Simulation summary

PBEsol gives the (100) surface of RuP [Pnma] (5.5 Å film) a work function of 5.1 eV.
PBEsol gives a (110)-oriented surface of AuCoFe2 [Pmmm, orthorhombic] (6.4 Å slab) a work function of 5.0 eV.
r2SCAN predicts that a (100)-oriented surface of MnP-type molybdenum monoarsenide (6.1 Å slab) has a work function of 4.9 eV.
LDA gives an In substitutional on Si in a sheet of SiTe2 (silicon ditelluride) (with 8.33% indium) a work function of 5.0 eV.
PBE gives a slab cut parallel to the (001) plane of WSi2 (tungsten disilicide) (thickness: approx. 8 Å) a work function of 4.5 eV.
r2SCAN+rVV10 gives the (101) surface of RhPb2 [I4/mcm] (11.0 Å film) a work function of 4.1 eV.
vdW-DF-C09 predicts that a slab cut parallel to the (0001) plane of Co (cobalt) (around 14 angstroms thick, outermost cobalt swapped out for silver) has a work function of 4.9 eV.
PBEsol gives the (101) surface of CuO [P42/mmc] (5.0 Å film) a work function of 5.7 eV. Experiment gives CuO (C2/c) a work function of 5.34 eV (photoemission).